Calculated properties

crystal & space group & system & method & result & expt. \\
\hline
tetragonal Fe$_{2}$MnAl & I4/mmm & - & r2SCAN & V/N 12.6 A^3/atom & - \\
CoPt2IrTe6 & Pmn21 & - & r2SCAN+rVV10 & largest local moment 1.31 μ_B; μ$_{0M}$ 0.01 T; magnitude of the spin polarisation P at the Fermi energy 15 %; E(lowest non-FM order) − E(FM) -27 meV per magnetic atom & - \\
orthorhombic Zr$_{5}$Si$_{4}$ & Pnma & - & r2SCAN & V/N 18.5 A^3/atom & - \\
Mo3S7 & Cm & - & r2SCAN+rVV10 & E$_{f}$ -0.88 eV/atom & - \\
rhombohedral Cs$_{4}$HgCdAsP & R3m & - & HSE06 & theoretical energy gap 1.66 eV & - \\
triclinic C$_{14}$H$_{6}$N$_{6}$Se & P$\bar{1}$ & - & G₀W₀@r2SCAN, before the exciton & theoretical QP gap E$_{g}$ (G₀W₀, no e–h interaction) 1.41 eV & - \\
orthorhombic In$_{3}$NbS$_{6}$ & Imm2 & - & r2SCAN+rVV10 & V/N 22.6 A^3/atom & - \\
orthorhombic Mg$_{3}$IrO$_{5}$ & Pmn2$_{1}$ & - & r2SCAN & largest local moment 0.25 μ_B; μ$_{0M}$ 0.00 T; magnitude of the spin polarisation P at the Fermi energy 0.00 %; E(lowest non-FM order) − E(FM) -5 meV per magnetic atom & - \\
monoclinic YMoSbO$_{7}$ & P2$_{1}$/m & - & r2SCAN+rVV10 & E$_{f}$ -2.40 eV/atom & - \\
Li2CoSn5 & C2 & double counting: fixed, bands: pbesol, kelvin: 600 & PBEsol+DMFT at 600 K with a fixed double counting, paramagnetic & theoretical paramagnetic-phase band gap from dynamical mean-field theory 0.0 eV; m*/m$_{band}$ (DMFT) 1.29; DMFT electronic specific heat coefficient per formula unit 12.9 mJ/(mol K²); maximum persistent local magnetic moment along one axis in the paramagnetic state (DMFT) 0.36 μ_B; max. local √⟨m_z²⟩ (DMFT) 1.42 μ_B & - \\
tetragonal Pd$_{3}$Si & I$\bar{4}$ & - & the RPA on formation and cohesion (on r2SCAN's orbitals) & atomisation energy per atom within the random phase approximation (RPA) 4.36 eV/atom; ΔE$_{f}$^RPA -0.57 eV/atom & Pd3Si (Pnma): formation enthalpy = -253 kJ/mol (298 K) \\
tetragonal CuNbPtS$_{4}$ & I$\bar{4}$ & - & r2SCAN & shear modulus 24 GPa; elastic modulus (E) 57 GPa & - \\
tetragonal NbCrC & P4/nmm & - & r2SCAN & E$_{f}$ -0.39 eV/atom & - \\
monoclinic Li$_{9}$Fe$_{6}$V(PO$_{4}$)$_{8}$ & Pm & - & HSE06 & E$_{f}$ -2.33 eV/atom & - \\
triclinic LaTiVO$_{6}$ & P$\bar{1}$ & - & r2SCAN+rVV10 & E$_{f}$ -3.30 eV/atom & - \\
tetragonal CuFe$_{2}$O$_{2}$F$_{4}$ & P4$_{2}$/mnm & - & r2SCAN+U+rVV10 & shear modulus 55 GPa; elastic modulus (E) 149 GPa & - \\